Calculated properties

Cd2Pb3S5 (I4/mmm), ε_biax = -0.75% in the (100) plane | r2SCAN | me*: 0.27 m_e
Ag4S6SeTeTl4 (P1), uniaxially strained by +3.6% along [001] | SevenNet-0 (machine-learned potential) | E_strained − E_unstrained: 1.732 meV per atom | stress along the uniaxial loading direction (positive for tension): 0.514 GPa
Al2GaN4Sc (C2/m) | SevenNet-0 (machine-learned potential) (remark: without LO-TO splitting) | top zone-centre optical mode: 775 1/cm
O6PbSrTi2 (P4/mmm), pressure: 6 GPa | LDA | computed bandgap: 1.91 eV [lab value: Pb0.5Sr0.5TiO3 (alloy): optical gap = 3.55 eV (film)]
BaMgAg2Ta2O8 (P-3) | SevenNet-0 (machine-learned potential) | GH: 17.04 GPa | isotropic Young's modulus in the Voigt–Reuss–Hill (VRH) scheme: 47.48 GPa | elastic tensor component C11: 106.6 GPa | elastic tensor component C12: 80.85 GPa | elastic tensor component C13: 49.15 GPa | elastic tensor component C33: 101.2 GPa
Mn5Ga2Ge (I-4m2), -1% biaxial strain in the (001) plane | r2SCAN (remark: not the ground state) | near-Fermi-level density of states (DOS, window half-width ≈ 0.4 eV): 0.679 states/eV per atom | maximum atom-resolved spin moment: 3.843 μB | E_strained − E_unstrained: 1.067 meV per atom | mean in-plane stress (negative in compression): -1.257 GPa
LaNbO6Pb2 (C2/m) | evGW+BSE | real part of the complex refractive index at 589 nm with excitonic effects: 2.660
Sc2InAl2N5 (R3m), at 1.5 GPa | MACE-MPA-0 (machine-learned potential) | V/N: 10.5 Å³ per atom
AgBi3Cu3 (I4mm) | r2SCAN | mass density: 10.39 g/cm³ | nearest-neighbor distance averaged over all atoms: 2.750 Å | cell parameter a: 3.439 Å | unit-cell parameter c: 25.01 Å | average distance from the Bi site to its first coordination shell: 3.384 Å
O2SeYb2 (P-3m1), pressure: 3 GPa | PET-OMat-S (machine-learned potential) | bulk modulus K: 133 GPa
AgIn6Sn (P4/mmm) | HSE06 | computed bandgap: 0.00 eV
C6H14N4O4Te2 (P-1) | r2SCAN+D3(BJ) (remark: doubtful) | directional harmonic mean hole mass ⟨1/mh*⟩⁻¹: 1.423 m_e